Calculated properties

Formula	System	Method	Mean lateral stress at maximum σ$_{n}$, tensile stresses positive [GPa]	Shear stress acting on the interface plane at the normal-stress maximum [GPa]
F in place of Cu at a Σ5 symmetric tilt grain boundary in FCC Cu (boundary plane (310), tilt axis [001])	F boundary coverage Γ = 1/(0.20 nm²), extension normal to the boundary at 0 K with the in-plane lattice clamped, bicrystal with 40 sites, least width 3.6 Å and 12 Å between adjacent boundaries	r²SCAN	8.2	0.8